Computed values

formula	system	method	remark	¹⁷O QCC (C_Q) [MHz]
amorphous InGaZnO4 (cooled at 3 K/ps)	O atom (bonded to 1 In, 1 Ga and 2 Zn; 2.99 Å from the defect) at an O vacancy holding one H (charge -1; as H on metal; the missing O was bonded to 1 Ga and 3 Zn; nearest metals Zn at 2.0 Å, Ga at 2.0 Å, In at 2.1 Å, Zn at 2.8 Å and Ga at 2.9 Å)	HSE06 on r²SCAN geometries	such values missed their lab check; a learned potential made the glass; metals trap two of the electrons, and in HSE06 such forms are almost never as stable as charge +1	-1.87